First-principles data

With DFT (PBEsol), we obtain for PtCo3GeS2 (space group R-3m) a D_calc of 8.974 g/cm3, a nearest-neighbor distance averaged over all atoms of 2.260 angstrom, an a-axis lattice constant of 4.945 angstrom, a cell parameter along the c axis of 13.33 angstrom and an average distance from the Ge site to its 8 nearest neighbors of 2.567 angstrom.
Calculations on C3 Gd2 Mn17 (space group R-3m) with PBE+U yield a formation energy per atom of -0.07 eV/atom.
Calculations on Mn3 Pt1 (space group Pm-3m) with r2SCAN+rVV10 (remark: not the ground state; doubtful) yield a mean carrier speed at the Fermi energy of 3.236 10⁵ m/s.
With DFT (PBE), we obtain for AlCu (space group P4/mmm) (-2.25% uniaxial strain along [110]) (remark: doubtful) a strain-induced change in total energy of 3.101 meV per atom and a longitudinal stress in uniaxial tension (+) or compression (−) of -2.903 GPa.
Calculations on Ge3 N8 Si1 Sn2 (space group Pm) (uniaxially strained by +1% along [100]) with DFT (PBEsol) yield a conduction-band effective mass of 0.23 mₑ.
Calculations on Nb1 P2 Ta1 (space group P1) (ordered Cm structure) with DFT (PBEsol) yield an E − E(Pc ordering) of -0.168 meV per atom.
Calculations on Ge1 O6 Si2 (space group C222) (+3% equibiaxial strain in (100), other strain components zero) with DFT (PBE) yield a strain-induced change in total energy of 19.63 meV per atom and an avg. in-plane stress (+ = tension) of 6.749 GPa.
Calculations on Co1 Cu1 (space group Cmmm) with DFT (PBEsol) yield an a-axis lattice constant of 2.606 angstrom, a unit-cell edge length b of 4.052 angstrom, a cell parameter along the c axis of 4.187 angstrom, a D_calc of 9.199 g/cm3 and a nearest-neighbor distance averaged over all atoms of 2.409 angstrom.
With DFT (PBEsol), we obtain for As1 Ga1 In2 Sb2 (space group Imm2) (biaxial ε∥ = +2.4%, (010) plane) a cell volume per atom of 31.3 A^3/atom.
With DFT (PBE), we obtain for Co2 Ir1 Ru1 (space group C2/m) (uniaxially strained by -0.8% along [010]) a cell volume per atom of 12.6 A^3/atom.
With DFT (PBEsol), we obtain for In1 Sb1 (space group P4/mmm) (P = 1 GPa) an a-axis lattice constant of 3.040 angstrom, a cell parameter along the c axis of 5.961 angstrom, a D_calc of 7.131 g/cm3, a nearest-neighbor distance averaged over all atoms of 2.981 angstrom, a shortest center-to-vertex distance in the In coordination polyhedron of 2.981 angstrom and a longest center-to-vertex distance in the In coordination polyhedron of 3.040 angstrom. In the lab, In1 Sb1 (cubic, F-43m) at ambient pressure shows a density of 5.775 g/cm³ (300 K).
Calculations on Re1 Se3 Te1 Ti1 (space group P3m1) (P = 6 GPa) with DFT-LDA yield a D(E) averaged from about 0.2 eV below to about 0.2 eV above EF of 0.777 states/eV per atom.
Calculations on NbTaMo2 (space group P4/mmm) with PET-OMAD-S (machine-learned potential) yield an incompressibility of 208 GPa.
With PET-OMat-S (machine-learned potential), we obtain for Ag1 Au1 Ba2 Bi2 (space group P-6m2) (uniaxially strained by -1% along [0001]) a cell volume per atom of 33.9 A^3/atom.
With MACE-MPA-0 (machine-learned potential), we obtain for Co1 Pd1 (space group P-6m2) (uniaxially strained by -1.5% along [0001]) (remark: without LO-TO splitting) a highest-frequency Γ mode without LO–TO splitting of 240 cm⁻¹.
Calculations on N2 Ru1 W1 (space group P63/mmc) with PET-OMat-S (machine-learned potential) yield a VRH shear modulus G of 79.63 GPa, a VRH-averaged elastic modulus E of 218.5 GPa, an elastic modulus C11 of 506.0 GPa, an elastic modulus C12 of 207.1 GPa, an elastic modulus C13 of 162.5 GPa and an elastic modulus C33 of 486.5 GPa.